Task: estimate the r²SCAN result for AuPS$_{4}$ in C2/c.
Answer: crystal density 3.47 g/cc and cohesive energy of the solid 3.32 eV atom⁻¹